Computed values

RPBE run on theta-tantalum(III) nitride, W(Ta) defect (remark: not checked against measurements) finished: P_min, lowest principal value of the elastic dipole tensor Pij (P > 0 for expansion) = -3.6 eV, P2, elastic dipole tensor eigenvalue with P1 ≤ P2 ≤ P3 (positive for expansion) = -3.2 eV, largest principal value of the elastic dipole tensor (positive for lattice expansion) = -3.2 eV
HSE06 on r2SCAN+rVV10 geometries run on tetragonal (P42/nmc) HfO2 with Ce on 6.25% of the cation sites, clamped to the polar phase's (001) plane at 0% biaxial strain, in its own lowest orientation, one quasi-random Hf30Ce2O64 cell (remark: the same calculation in r2SCAN+rVV10 missed its lab check) finished: energy referenced to the polar Pca21 film = 68.0 meV per formula unit
LAK + Landauer transport run on H segregated to the Σ7 (213̄0)[0001] symmetric tilt GB in hexagonal close-packed Ru, interstitial, 3.28 solute atoms per nm² (remark: the same calculation in r2SCAN missed its lab check on pure metals' clean boundaries) finished: additional specific resistance due to the solute = 0.015 fΩ m², RA = 0.595 fΩ m², 1 − T̄ (T̄ = mean electron transmission probability) = 46.6 %, area-normalised Landauer conductance, G/A = 0.7830 ×10¹⁵ S/m²
a collision-limit estimate on ωB97M-V//PBE0-D3(BJ) run on gas-phase reaction AlMe2(GeH3) → AlMe2 + GeH3 (remark: not checked against measurements) finished: maximum possible log10 k∞ at 200 °C, k∞ in s⁻¹ = -15.5, maximum possible log10 k∞ at 300 °C, k∞ in s⁻¹ = -9.9, maximum possible log10 k∞ at 400 °C, k∞ in s⁻¹ = -6.0
LAK on r2SCAN geometries run on non-crystalline In-Zn oxide of metal composition In:Zn = 2:1, In atom (neighbours O at 2.07, 2.10 and 2.14 Å; nearest metal Zn at 2.90 Å; 1.77 Å from the defect) with the most spin in its sphere at an O vacancy (charge +1; the missing O was bonded to 2 In and 2 Zn; nearest metals In at 1.8 Å, Zn at 2.3 Å, Zn at 2.6 Å, In at 2.6 Å and Zn at 3.3 Å) (remark: not checked against measurements; a learned potential made the glass; it may ionize in a larger cell; the isotropic part lacks core polarization; this form is never the stable one in HSE06) finished: A_iso(¹¹⁵In) = 4408 MHz, principal value of A(¹¹⁵In) with the smallest magnitude = 4315 MHz, ¹¹⁵In HFCC (intermediate-magnitude principal component) = 4316 MHz, ¹¹⁵In A-tensor principal value (largest by absolute value) = 4595 MHz
B2GP-PLYP-D3(BJ)//ωB97X-D3(BJ) run on dissociative (e,2e) reaction of gas-phase WBr yielding W⁺ and atomic Br (remark: not checked against measurements; includes a large, rough spin-orbit shift) finished: thermodynamic threshold energy at 0 K = 11.28 eV
RPBE//rev-vdW-DF2 run on Ir(211) with adsorbed Si₂ (remark: the same calculation in rev-vdW-DF2 missed its lab check; some starts fell apart, so it may be short-lived) finished: ΔE_form (ref. SiH₄(g) and H₂(g)) = -2.79 eV
r2SCAN+rVV10 run on free-standing Hf₀.₅Zr₀.₅O₂ slab (parent phase: monoclinic P21/c, orientation: (1̄11), cation layers: 5), Hf and Zr in alternate planes, with 4 × (O replaced by 2 F) on each face per 44 Å² cell (remark: not checked against measurements) finished: mean cation–O bond length for 3-coordinate O on the higher-vacuum-level side = 2.07 Å, mean QTAIM charge of O coordinated by 3 cations at the surface with the higher vacuum level = -1.28 e, mean cation–O bond length for 4-coordinate O on the higher-vacuum-level side = 2.22 Å, mean QTAIM charge of O coordinated by 4 cations at the surface with the higher vacuum level = -1.34 e